DFT results

DFT (r2SCAN) gives BiPd3Sb2 (space group Cmcm, No. 63) a states at the Fermi level of 0.42 per eV per atom.